Calculations on Rh(acac)(CO)2(a) → Rh(acac)(CO)(a) + CO(a) over Rh(211) carrying a preadsorbed Si layer of 4.5 per nm² (1.78 nm² cell, acac: acetylacetonate) with harmonic transition-state theory on rev-vdW-DF2 (remark: this method missed its lab check on clean surfaces' barriers; may be too fast, as any rise to the separated fragments isn't counted) yield a log10 of the forward rate constant in s⁻¹ (200 °C) of 3.9, a log10 of the forward rate constant in s⁻¹ (300 °C) of 5.3, a log10 of the forward rate constant in s⁻¹ (400 °C) of 6.2 and a log10 of the reaction probability per collision from the gas (300 °C) of 0.0.

Calculations on the reaction H2* + F* → HF* + H* on Mo(321) precovered with 10.8 F per nm² (1.11 nm² cell) with harmonic transition-state theory on RPBE//rev-vdW-DF2 yield a log10 of the forward rate constant in s⁻¹ (200 °C, per site at unit coverages) of -0.9, a log10 of the forward rate constant in s⁻¹ (300 °C, per site at unit coverages) of 1.0, a log10 of the forward rate constant in s⁻¹ (400 °C, per site at unit coverages) of 2.3 and a log10 of the backward rate constant in s⁻¹ (300 °C, per site at unit coverages) of 4.0.